DFT results

formula & symmetry & theory & remark & ΔH_mix relative to ZnIn₂O₄ (Fd3̄m) and CdIn₂O₄ (Fd3̄m) [meV atom⁻¹] \\
\hline
ordered Zn₀.₅Cd₀.₅In₂O₄ & F4̄3m & r²SCAN & doubtful: it includes the strain energy of another functional's geometry & 11.59 \\